a-InZnO (In:Zn = 1:2), defect-free
functional: LAK on r2SCAN geometries
remark: such values missed their lab check; a learned potential made the glass
mean size of the quadrupole coupling C_Q of ⁶⁷Zn (highest of 7 quenched samples): 22.5 MHz
scatter (1σ) of the mean size of the quadrupole coupling C_Q of ⁶⁷Zn (over 7 quenched samples): 1.0 MHz

clean (101̄0)-oriented AlN surface, O atom (bonded to C, and to Al of the surface; O-C 1.33 Å, O-surface Al 1.77 Å; one of 2 alike) of intact adsorbed Mo(CO)6, coverage 1.08 per nm²
functional: r2SCAN ΔSCF on r2SCAN+rVV10 geometries
remark: its lab check passed, but had no case like this; a bond of the surface opens
core-level O 1s binding energy (from the vacuum level of the adsorbate-free surface, calibrated to one measured line): 535.99 eV